Simulation summary

Within DFT (LDA), CaMgTi2O6 (R3) (remark: doubtful) is found to have a hole conductivity effective mass (directional harmonic mean) of 1.914 m₀.
Within hybrid DFT (HSE06), RuSbAs (Pmn2<sub>1</sub>, No. 31) (remark: doubtful) is found to have a hole conductivity effective mass (directional harmonic mean) of 0.435 m₀.
Within WC, Cs<sub>2</sub>SrMg<sub>2</sub>S<sub>4</sub> (C2/m, No. 12) (remark: doubtful) is found to have a hole conductivity effective mass (directional harmonic mean) of 1.557 m₀.
LiLaTe2 (P-3m1) was studied in AM05, where its hole conductivity effective mass (directional harmonic mean) equals 0.428 m₀.
Within rev-vdW-DF2, KPbF<sub>3</sub> (Pmmn, No. 59) (remark: doubtful) is found to have a hole conductivity effective mass (directional harmonic mean) of 2.800 m₀.
Within TASK, Rb<sub>2</sub>CuAuO<sub>4</sub> (Amm2, No. 38) (remark: doubtful) is found to have a hole conductivity effective mass (directional harmonic mean) of 2.356 m₀.
Within MGGAC, Hg<sub>4</sub>Zn<sub>2</sub>S<sub>3</sub>Se<sub>3</sub> (P3m1, No. 156) is found to have a hole conductivity effective mass (directional harmonic mean) of 0.326 m₀.
Within DFT (r2SCAN), Pb<sub>2</sub>Zn<sub>2</sub>Se<sub>3</sub>Te (Cm, No. 8) is found to have a hole conductivity effective mass (directional harmonic mean) of 0.916 m₀.